DFT results

Compound; Symmetry; Method; Vibrational free energy (50 K) [meV/atom]; Vibrational free energy (100 K) [meV/atom]; Vibrational free energy (200 K) [meV/atom]; Vibrational free energy (298 K) [meV/atom]; Vibrational free energy (600 K) [meV/atom]; Vibrational free energy (1000 K) [meV/atom]
VSiO₃; C2/c; r2SCAN+U; 90; 89; 84; 72; 7; -133
fergusonite LaNbO4; C2/c; DFT-r2SCAN; 63; 61; 50; 32; -61; -241
BaBiO₂I; Cmcm; DFT-r2SCAN; 36; 30; 8; -25; -165; -410
K₄CdP₂; R3̄m; r2SCAN+rVV10; 22; 16; -11; -49; -209; -482